Computed values

uncovered W(100) substrate, one impact of a neutral 15 eV He atom, target at 0 K, bombarded at normal incidence, line of incidence 1.41 and 1.74 Å from two W atoms in the top surface plane, depth zero at the highest host atom, negative on the vacuum side by r²SCAN molecular dynamics (remark: one trajectory, not a mean) → slab kinetic energy at 84.8 fs 0.67 eV
clean m-HfO$_2$(-111), one impact of a neutral 5 eV H atom, incident along the normal, aimed at a point 0.1 Å from the highest Hf atom, on a line that passes 1.69 Å from O at the top and 0.10 Å from Hf 0.9 Å below the top, slab at 0 K, depths below the host's highest atom, negative above it by r²SCAN molecular dynamics (remark: one trajectory, not a mean) → slab kinetic energy at 12.5 fs 0.14 eV, slab kinetic energy at 14.5 fs 0.14 eV, slab kinetic energy at 16.5 fs 0.13 eV, slab kinetic energy at 18.6 fs 0.11 eV, slab kinetic energy at 61.4 fs 0.06 eV
graphite (0001), one impact of a neutral 30 eV Ar atom, target at 0 K, bombarded at normal incidence, line of incidence 0.08 and 1.36 Å from two C atoms in the top surface plane, depth zero at the highest host atom, negative on the vacuum side by r²SCAN molecular dynamics (remark: one trajectory, not a mean) → slab kinetic energy at 69 fs 10.90 eV, slab kinetic energy at 82.2 fs 10.91 eV, slab kinetic energy at 93.3 fs 10.58 eV, slab kinetic energy at 135.7 fs 7.66 eV
Si(100)-(2×1), with one Cl on each dimer atom, one impact of a neutral 50 eV Ar atom, incident at 55° from the normal, on a line that passes 1.76 Å from Cl 1.9 Å above the top and 0.50 Å from Cl 1.9 Å above the top, slab at 0 K, depths below the host's highest atom, negative above it by r²SCAN molecular dynamics (remark: one trajectory, not a mean) → slab kinetic energy at 26.6 fs 2.35 eV, slab kinetic energy at 31.1 fs 2.67 eV, slab kinetic energy at 37.6 fs 13.52 eV, slab kinetic energy at 66.6 fs 34.31 eV, slab kinetic energy at 99.3 fs 24.82 eV, slab kinetic energy at 121.6 fs 18.20 eV
uncovered Pt(111) substrate, one impact of a neutral 4 eV Xe atom, projectile launched 45° from the normal, aimed to miss one top-layer platinum atom by 1.71 Å and another by 0.47 Å, 0 K substrate, depths taken from the highest host atom, negative above it by r²SCAN molecular dynamics (remark: one trajectory, not a mean) → slab kinetic energy at 1.3 fs 0.00 eV, slab kinetic energy at 27.2 fs 0.00 eV, slab kinetic energy at 53.7 fs 0.00 eV, slab kinetic energy at 80.2 fs 0.00 eV, slab kinetic energy at 107.2 fs 0.01 eV, slab kinetic energy at 136.2 fs 0.15 eV
initially bare Cu(111), after adding 9.1 Cl per nm², one impact of a neutral 50 eV Ar atom, incident along the normal, aimed at a point 0.1 Å from the middle of the widest gap between the top atoms, on a line that passes 0.09 Å from Cu 0.5 Å below the top and 1.39 Å from Cu 2.5 Å below the top, slab at 0 K, depths below the host's highest atom, negative above it by r²SCAN molecular dynamics (remark: the pseudopotentials make the closest collision's repulsion too high; one trajectory, not a mean) → slab kinetic energy at 31.4 fs 33.26 eV, slab kinetic energy at 45.6 fs 36.81 eV, slab kinetic energy at 59.4 fs 22.36 eV, slab kinetic energy at 72.6 fs 28.27 eV, slab kinetic energy at 85.7 fs 21.90 eV, slab kinetic energy at 98.6 fs 19.12 eV
uncovered Mo(110) substrate, one impact of a neutral 25 eV Ar atom, θ = 0° from the surface normal, impact parameter b = 0.87 Å (Mo, top layer) and 0.84 Å (Mo, depth 2.1 Å), T$_{slab}$ = 0 K, depth = 0 at the topmost host atom, negative above by r²SCAN molecular dynamics (remark: one trajectory, not a mean) → slab kinetic energy at 35.2 fs 8.61 eV, slab kinetic energy at 46.3 fs 9.24 eV, slab kinetic energy at 68.4 fs 9.02 eV, slab kinetic energy at 78.3 fs 7.30 eV, slab kinetic energy at 88 fs 5.76 eV, slab kinetic energy at 107.4 fs 5.25 eV
MoS$_2$ monolayer, one impact of a neutral 25 eV He atom, target at 0 K, bombarded at normal incidence, line of incidence 1.44 and 1.89 Å from two S atoms in the top surface plane, depth zero at the highest host atom, negative on the vacuum side by r²SCAN molecular dynamics (remark: one trajectory, not a mean) → slab kinetic energy at 0.4 fs 0.00 eV, slab kinetic energy at 2.3 fs 0.00 eV, slab kinetic energy at 4.1 fs 0.00 eV, slab kinetic energy at 6.1 fs 0.03 eV, slab kinetic energy at 7.3 fs 0.08 eV, slab kinetic energy at 8.2 fs 0.12 eV
amorphous SiO$_2$ surface with a free OH density of 1.4 nm⁻², one impact of a neutral 35 eV Ar atom, incident along the normal, aimed at a point 0.1 Å from the highest Si atom, on a line that passes 1.28 Å from O at the top and 1.96 Å from H 0.1 Å above the top, slab at 0 K, depths below the host's highest atom, negative above it by r²SCAN molecular dynamics (remark: one trajectory, not a mean; a learned potential made the glass) → slab kinetic energy at 39.8 fs 19.55 eV, slab kinetic energy at 56.2 fs 14.25 eV, slab kinetic energy at 71 fs 11.94 eV, slab kinetic energy at 86 fs 9.75 eV, slab kinetic energy at 126.5 fs 12.61 eV, slab kinetic energy at 207.6 fs 9.17 eV